Calculated properties

Within PBEsol, tetragonal LaC2 (space group I4/mmm) is found to have a density of states within about 0.2 eV of the Fermi level of 0.335 states/eV per atom, a mean Fermi velocity of 7.360 10⁵ m/s, a Drude plasma energy (mean over directions) of 5.785 eV, a Drude plasma energy (in the basal plane) of 5.363 eV, a Drude plasma energy (along c) of 6.547 eV and a resistivity times mean free path, ρλ (mean over directions) of 12.18 10⁻¹⁶ Ω m². Within WC, MoCoCu2 (space group P4mm) is found to have a density of states within about 0.2 eV of the Fermi level of 0.722 states/eV per atom and a mean Fermi velocity of 3.209 10⁵ m/s. Within PBE, O3Sn2Zn (space group P-3m1) is found to have a density of states within about 0.2 eV of the Fermi level of 0.153 states/eV per atom. Within PBE, O2PtSn (space group R-3m) is found to have a density of states within about 0.2 eV of the Fermi level of 0.391 states/eV per atom. Within WC, fcc La (space group Fm-3m) (+2% biaxial strain in the (001) plane, other dimensions held) is found to have a density of states within about 0.2 eV of the Fermi level of 1.847 states/eV per atom and a mean Fermi velocity of 4.414 10⁵ m/s. Within PBEsol, N4TiZr3 (space group P4/mmm) is found to have a density of states within about 0.2 eV of the Fermi level of 0.358 states/eV per atom. AgPtW2 (space group Pmm2) was studied in r²SCAN, where its density of states within about 0.2 eV of the Fermi level equals 0.488 states/eV per atom, its mean Fermi velocity equals 4.384 10⁵ m/s, its shear modulus (Hill average) equals 86.21 GPa, its Young's modulus (Hill average) equals 233.0 GPa, its Drude plasma energy (mean over directions) equals 4.696 eV and its resistivity times mean free path, ρλ (mean over directions) equals 12.89 10⁻¹⁶ Ω m². Within MS2, GeSn (space group P-3m1) is found to have a density of states within about 0.2 eV of the Fermi level of 0.226 states/eV per atom and a mean Fermi velocity of 4.727 10⁵ m/s. Ge2MoSi2W (space group P4mm) was studied in PBEsol, where its density of states within about 0.2 eV of the Fermi level equals 0.148 states/eV per atom, its shear modulus (Hill average) equals 169.4 GPa, its Young's modulus (Hill average) equals 398.3 GPa, its elastic constant C11 equals 386.2 GPa, its elastic constant C12 equals 120.0 GPa and its elastic constant C13 equals 96.66 GPa. AlB2-type TiB2 (space group P6/mmm) (+1.2% uniaxial strain along [1-100]) was studied in revPBE, where its density of states within about 0.2 eV of the Fermi level equals 0.124 states/eV per atom. LuTl3 (space group Pm-3m) was studied in LDA (remark: doubtful), where its density of states within about 0.2 eV of the Fermi level equals 0.402 states/eV per atom and its mean Fermi velocity equals 7.964 10⁵ m/s. Within PBE, B2 LuAu (space group Pm-3m) is found to have a density of states within about 0.2 eV of the Fermi level of 0.479 states/eV per atom, a mean Fermi velocity of 7.144 10⁵ m/s, a Drude plasma energy (mean over directions) of 5.899 eV and a resistivity times mean free path, ρλ (mean over directions) of 11.38 10⁻¹⁶ Ω m².